First-principles data

zincblende zinc sulphide, S monovacancy, charge state 0 by r2SCAN (remark: such values missed their lab check, which had only other elements) -> initial-state EB(defective) − EB(pristine) for Zn 2p, averaged over 3 atoms 1.8 Å from the defect center 0.16 eV, Zn 2p XPS binding energy shift from the pristine host (initial-state approximation, one atom 2.7 Å away from the defect center) 0.64 eV, initial-state EB(defective) − EB(pristine) for S 2p, averaged over 6 atoms 3.6 Å from the defect center -0.03 eV, sulfur 2p initial-state chemical shift in binding energy, referenced to the perfect lattice and averaged over the 3 atoms in the lower-valued of 2 distinct sets lying 3.8 Å from the centre of the defect -0.11 eV, initial-state S 2p core-level binding energy shift relative to the pristine crystal, averaged over 3 atoms at 3.8 Å from the defect center (higher value of 2 inequivalent site types at that distance) 0.22 eV